Simulation summary

DFT-PBEsol gives LuPdIn [P-62m] (-1% biaxial strain in the (0001) plane) a near-Fermi-level density of states (DOS, window half-width ≈ 0.2 eV) of 0.620 states/eV per atom and a mean in-plane stress (negative in compression) of -1.354 GPa.
DFT (LDA) predicts that chalcopyrite CuGaSe2 [I-42d] (+1.5% biaxial strain in the (001) plane, other dimensions held) has a mean nearest-neighbor separation of 2.398 angstrom, a minimum distance from Se to its nearest neighbors of 2.383 angstrom and a maximum distance from Se to its first-shell neighbors of 2.442 angstrom.
rigid-ion Morse (force field) predicts that GeSiO4 [P-421m, #113] (-1.2% (100) biaxial strain) has a strain energy Es of 4.734 meV/atom and a mean in-plane stress (negative in compression) of -7.199 GPa.
DFT-PBEsol predicts that CLLC (Cs2LiLaCl6) [P4/mmm, #123] (P4/mmm-type order, 67% pairs of dissimilar atoms) has a calculated energy gap of 3.37 eV.